{"compound": "Br⁻ formation from gaseous MoBr5 by electron-induced ion-pair dissociation, leaving MoBr4⁺", "method": "r2SCAN-D4//ωB97X-D3(BJ)", "remark": "not checked against measurements", "thermochemical threshold energy at 0 K [eV]": 6.32}